1. PdInGa (Pnma): r2SCAN meta-GGA Pd 4d PDOS at E_F (states/eV/Pd atom) 0.21, In 5s PDOS at E_F (states/eV/In atom) 0.12, In 5p PDOS at E_F (states/eV/In atom) 0.21, Ga 4s PDOS at E_F (states/eV/Ga atom) 0.11, Ga 4p PDOS at E_F (states/eV/Ga atom) 0.26
2. Mg3Pd5Ag (P63/mcm): r2SCAN meta-GGA interband ε_2 at 0.5 eV 67, interband ε_2 at 0.75 eV 30, interband ε_2 at 1 eV 23, interband ε_2 at 1.25 eV 19, interband ε_2 at 1.5 eV 15, interband ε_2 at 2 eV 13